[LDA] AsBa2InO6 in Fm-3m, #225: heat of formation = -2.4 eV/atom
[optB88-vdW] C15 TaV2 in Fd-3m, #227: heat of formation = -0.1 eV/atom
[LDA] Ta2CrIr in P4/mmm, -2.4% biaxial strain in the (001) plane: density of states within about 0.2 eV of the Fermi energy = 0.609 states/eV per atom, average Fermi velocity = 3.779 10⁵ m/s, ΔE vs. the undeformed cell = 12.41 meV per atom, average in-plane normal stress (+ tensile, − compressive) = -6.103 GPa
[HSE06] AgGa2NaTe4 in I-4, #82, -2.25% biaxial strain parallel to (001), zero out-of-plane strain: ⟨dNN⟩ = 2.669 angstrom, d_min(Te–first shell) = 2.601 angstrom, distance from tellurium to the furthest atom in its first coordination sphere = 2.927 angstrom
[HSE06+BSE] α-CF4 in C2/c: exciton binding energy (lowest direct state) = 3.405 eV, photon energy of the first optically allowed exciton resonance = 9.573 eV, n_BSE(589 nm) = 1.336
[r2SCAN] AuBaGe3 in I4mm, #107: density of states within about 0.2 eV of the Fermi energy = 0.231 states/eV per atom, Drude plasma energy ħω_p averaged over directions = 4.908 eV, Drude plasma frequency for light polarized in the basal plane = 5.766 eV, Drude plasma energy ħω_p along the c axis = 2.398 eV, (ρλ)_avg over directions = 20.30 10⁻¹⁶ Ω m², resistivity–mean free path product in the basal plane = 15.01 10⁻¹⁶ Ω m²
[PET-MAD-S 1.6 (machine-learned potential)] Ag2CdGeS2TeSe in P1: Voigt–Reuss–Hill shear modulus = 14.28 GPa, aggregate Young's modulus Y (VRH) = 38.76 GPa, ω_max(Γ) of the simulation cell = 344.5 cm-1, enthalpy of mixing ΔH_mix from the C2 end members Ag2CdGeS2Te2 and Ag2CdGeS2Se2 = 2.182 meV per atom, Hill-averaged Poisson ratio = 0.357, longitudinal wave speed cL in a polycrystal = 3.442 km/s
[vdW-DF-C09] Hg2P4PbSn in I-4, #82: calculated band gap = 0.0 eV
[MACE-MPA-0+D3(BJ) (machine-learned potential)] ZnBiI in Cmcm, +1.6% uniaxial strain along [001]: ΔE vs. the undeformed cell = 0.639 meV per atom, stress along the uniaxial loading direction (positive for tension) = 0.374 GPa
[PBEsol] CsAgCdTe2 in I-4m2: effective mass of electrons = 0.14 mₑ
[HISS] GaRhS in Pmn21, #31: calculated minimum direct band gap = 1.250 eV
[PBEsol] Be2MgS4Zn in P-42m, #111: average volume per atom = 17 Å³ per atom